Computed values

According to r2SCAN, a Ga atom (bonded to 4 O at 1.81 to 1.92 Å) in low-density a-InGaZnO4 model with ρ = 4.75 g·cm⁻³ (pristine structure from quench run 4) (remark: such values missed their lab check; a learned potential made the glass) has a ⁷¹Ga C_Q of 32.2 MHz and a ηQ of 0.30.